Calculated properties

Formula; Symmetry; Functional; Calculated band gap [eV]
VAu5; P2/m, No. 10; vdW-DF-cx; 0.00
NbZn6Sn; P4/mmm, No. 123; DFT-HSE06; 0.00